{"formula": "UY6O12", "sg": "R-3", "case": "neutral vacancy on the yttrium sublattice, 38-atom cell", "xc": "DFT-PBEsol", "total spin moment m_s of the cell [μ_B]": 3, "maximum atom-resolved spin moment [μ_B]": 0.512}
{"formula": "Al5Sb3Te3", "sg": "Pmm2", "case": "neutral vacancy on the antimony sublattice (site 2 of 2), 44-atom cell", "xc": "DFT-r2SCAN", "total spin moment m_s of the cell [μ_B]": 1, "maximum atom-resolved spin moment [μ_B]": 0.249}
{"formula": "MgCdZn2O4", "sg": "P-42m", "case": "neutral Mg vacancy, 32-atom cell", "xc": "r2SCAN+D3(BJ)", "total spin moment m_s of the cell [μ_B]": 1.998, "maximum atom-resolved spin moment [μ_B]": 0.300}
{"formula": "ordered Ga0.25Al0.75As", "sg": "R3m", "case": "tin dopant on an aluminum site (site 4 of 6), 1 in 18", "xc": "r2SCAN+rVV10", "remark": "doubtful", "total spin moment m_s of the cell [μ_B]": 0.389, "maximum atom-resolved spin moment [μ_B]": 0.066}